Compound & Symmetry & Case & Method & Remark & Result \\
\hline
rutile VO2 & - & under biaxial strain of +2% in the (001) plane, other dimensions fixed & DFT (PBEsol) & - & ⟨d_NN⟩ 1.917 Å; shortest O–X distance (X in the first shell) 1.917 Å; maximum first-shell bond length around oxygen 1.968 Å \\
orthorhombic NiGe & Pnma & +4.5% shear strain between [100] and [010] & DFT (PBE) & - & ⟨d_NN⟩ 2.354 Å; shortest Ge–X distance (X in the first shell) 2.354 Å; maximum first-shell bond length around germanium 2.524 Å \\
Cu1 Mg1 O2 & No. 187 & - & r2SCAN meta-GGA & doubtful: the k-mesh, or the interpolation on it, may be too coarse & ⟨d_NN⟩ 2.024 Å; shortest Cu–X distance (X in the first shell) 2.024 Å; maximum first-shell bond length around copper 2.035 Å \\
AgCuAl2 & P4mm & on the lattice of AgCuIn2 & rev-vdW-DF2 & - & ⟨d_NN⟩ 2.784 Å; d_avg (Al site to first-shell neighbours) 3.122 Å \\
B2 MnPd & No. 221 & +2% uniaxial deformation along [001], cell otherwise fixed & DFT (PBEsol) & - & ⟨d_NN⟩ 2.659 Å; shortest Pd–X distance (X in the first shell) 2.659 Å; maximum first-shell bond length around palladium 2.659 Å \\
trigonal Te & - & under biaxial strain of +2.4% in the (0001) plane, other dimensions fixed & PBE+D3(BJ) & - & ⟨d_NN⟩ 2.907 Å; shortest Te–X distance (X in the first shell) 2.907 Å; maximum first-shell bond length around tellurium 2.907 Å \\
TiPtSi2 & Pmn21 & +1.5% biaxial strain in the (001) plane, other dimensions held & DFT (PBE) & - & ⟨d_NN⟩ 2.573 Å; shortest Ti–X distance (X in the first shell) 2.637 Å; maximum first-shell bond length around titanium 2.782 Å \\
HfZrSiGeO8 & I-4 & +3.38% shear strain between [110] and [001] & DFT (PBE) & - & ⟨d_NN⟩ 1.797 Å; shortest Ge–X distance (X in the first shell) 1.786 Å; maximum first-shell bond length around germanium 1.789 Å \\
Ge2 Ni2 Sr1 & No. 139 & +3% uniaxial deformation along [001], cell otherwise fixed & DFT (PBE) & - & ⟨d_NN⟩ 2.576 Å; shortest Sr–X distance (X in the first shell) 3.343 Å; maximum first-shell bond length around strontium 3.795 Å \\
Co1 Hf2 Ru3 Si4 & No. 21 & at the lattice parameters of Hf2CoNi3Si4 & DFT (PBEsol) & - & ⟨d_NN⟩ 2.349 Å; mean bond length between the Ru site and its 4 nearest neighbours 2.282 Å \\
Mg2CdZnO4 & P3m1 & +2% biaxial strain in the (11-20) plane, other dimensions held & DFT (PBEsol) & - & ⟨d_NN⟩ 2.018 Å; shortest O–X distance (X in the first shell) 1.978 Å; maximum first-shell bond length around oxygen 2.236 Å \\
Ba2 O4 Ru1 & No. 139 & at the lattice parameters of Sr2RuO4 & DFT (PBE) & - & ⟨d_NN⟩ 2.132 Å; mean bond length between the Ba site and its 9 nearest neighbours 2.710 Å \\
In2 N4 Sc1 Y1 & No. 8 & [001]–[010] shear strain: +4.5% & r2SCAN meta-GGA & - & ⟨d_NN⟩ 2.276 Å; shortest In–X distance (X in the first shell) 2.274 Å; maximum first-shell bond length around indium 2.426 Å \\
NiBrI & R3m & +2% biaxial strain in the (0001) plane, other dimensions held & rev-vdW-DF2 & - & ⟨d_NN⟩ 2.644 Å; shortest Ni–X distance (X in the first shell) 2.619 Å; maximum first-shell bond length around nickel 2.694 Å \\
VHfTaS6 & P3m1 & on the lattice of VHfTaSe6 & PBE+D3(BJ) & - & ⟨d_NN⟩ 2.484 Å; mean bond length between the S site and its 3 nearest neighbours 2.485 Å \\
Nb1 S4 Sn1 & No. 10 & at the lattice parameters of VSnS4 & PBE+D3(BJ) & - & ⟨d_NN⟩ 2.473 Å; mean bond length between the Nb site and its 6 nearest neighbours 2.462 Å \\